potassium tantalum bismuth oxide K2TaBiO6 (Fm-3m, No. 225), on the lattice of K2TaNbO6 by DFT (PBEsol) (remark: doubtful: two programs disagree under PBEsol) => lowest ω_opt(Γ) (< 0 if imaginary) -49.78 cm-1
CaCdGeP2 (P63mc, No. 186), -1% uniaxial strain along [11-20] by DFT (PBEsol) => lowest ω_opt(Γ) (< 0 if imaginary) 34.01 cm-1
yttrium aluminum nitride Y5Al3N8 (C2/m, No. 12) by PET-OMat-S (machine-learned potential) => lowest ω_opt(Γ) (< 0 if imaginary) -116.3 cm-1
Cd2SSe (R3m, No. 160) by DFT (r2SCAN) => lowest ω_opt(Γ) (< 0 if imaginary) 37.58 cm-1
RbBr (Pm-3m), +6.75% shear strain between [001] and [110] by DFT (LDA) => lowest ω_opt(Γ) (< 0 if imaginary) 71.38 cm-1, average high-frequency dielectric constant 3.172, isotropically averaged refractive index n(λ → ∞) 1.781; vs measured: unstrained RbBr (NaCl type, Fm-3m): electronic permittivity 2.3 (infrared reflectivity oscillator fit); unstrained RbBr (rock-salt, Fm-3m): refractive index 1.5646 (at 486 nm)
CsRbCl2 (P-3m1) by DFT (PBEsol) => lowest ω_opt(Γ) (< 0 if imaginary) 47.57 cm-1, average high-frequency dielectric constant 2.470
CoCl2, sheet, +0.5% uniaxial strain in its plane, at right angles to a shortest lattice vector by MACE-MPA-0 (machine-learned potential) => lowest ω_opt(Γ) (< 0 if imaginary) 143.9 cm-1
Mg3PAs (Pmm2) by PBE+D3 => lowest ω_opt(Γ) (< 0 if imaginary) 107.1 cm-1
tin germanide SnGe3 (P63mc, No. 186), +1% biaxial strain in the (0001) plane by GFN1-xTB (tight binding) => lowest ω_opt(Γ) (< 0 if imaginary) 31.76 cm-1
tantalum vanadium oxide TaV3O8 (Cmmm, No. 65) by CHGNet 0.3.0 (machine-learned potential) => lowest ω_opt(Γ) (< 0 if imaginary) -98.87 cm-1
cesium palladium carbide Cs2PdC2 (P-3m1, No. 164), at 2 GPa by DFT (PBE) => lowest ω_opt(Γ) (< 0 if imaginary) 29.48 cm-1
niobium tin sulfide NbSn2S6 (P-3m1, No. 164) by rVV10 => lowest ω_opt(Γ) (< 0 if imaginary) 24.48 cm-1
CuPt-ordered In2PAs, +0.5% uniaxial strain along [0001] by DFT (PBE) => lowest ω_opt(Γ) (< 0 if imaginary) 48.07 cm-1
Pt-Ru compound Pt2Ru3 (I4/mmm, No. 139) by SevenNet-0 (machine-learned potential) => lowest ω_opt(Γ) (< 0 if imaginary) 27.51 cm-1
LaCuOSe (P4/nmm, No. 129), on the lattice of LaCuOTe by PET-OMAD-S+D3(BJ) (machine-learned potential) (remark: doubtful: it relaxed to a cell whose proportions differ from the given one's by over 8%) => lowest ω_opt(Γ) (< 0 if imaginary) -30.20 cm-1
Ta2TiCN2 (Pm, No. 6) by MACE-MPA-0 (machine-learned potential) => lowest ω_opt(Γ) (< 0 if imaginary) 96.61 cm-1
hafnium zirconium oxide HfZrO4 (Cmmm, No. 65) by DFT (PBEsol) => lowest ω_opt(Γ) (< 0 if imaginary) 108.0 cm-1
sodium silver iodide Na2AgI3 (P-3m1, No. 164), +1.6% biaxial strain in the (0001) plane by SevenNet-0 (machine-learned potential) => lowest ω_opt(Γ) (< 0 if imaginary) -26.16 cm-1
HfZrN2O (Cm) by MACE-MPA-0 (machine-learned potential) => lowest ω_opt(Γ) (< 0 if imaginary) 57.14 cm-1
tungsten molybdenum nitride W2MoN3 (P-6m2, No. 187) by DFT (r2SCAN) => lowest ω_opt(Γ) (< 0 if imaginary) 85.49 cm-1
Li-Ag-Bi compound Li2AgBi (Cmcm, No. 63) by PBEsol+D3 => lowest ω_opt(Γ) (< 0 if imaginary) 20.48 cm-1
Re-Fe-Pt-Ni compound ReFePtNi (Pmmm, No. 47) by SevenNet-l3i5 (machine-learned potential) (remark: not the ground state; doubtful: it relaxed to a cell whose proportions differ from the given one's by over 8%) => lowest ω_opt(Γ) (< 0 if imaginary) -77.77 cm-1
PtNi2 (P-3m1) by PET-OMat-S (machine-learned potential) => lowest ω_opt(Γ) (< 0 if imaginary) 91.75 cm-1
zirconium cobalt boride ZrCo3B2 (P6/mmm, No. 191), +2% uniaxial strain along [11-20] by DFT (PBEsol) => lowest ω_opt(Γ) (< 0 if imaginary) 153.2 cm-1